Computed values

LiLaCoAl2 [P4/mmm] by DFT-PBEsol -> density of states within about 0.2 eV of the Fermi level 0.538 states/eV per atom, shear modulus (Hill average) 47.77 GPa, Young's modulus (Hill average) 117.7 GPa, elastic constant C11 216.9 GPa, elastic constant C12 7.24 GPa, elastic constant C13 20.78 GPa
orthorhombic intermetallic PtAl [#59] by v2-sregTM -> density of states within about 0.2 eV of the Fermi level 0.396 states/eV per atom, mean Fermi velocity 6.417 10⁵ m/s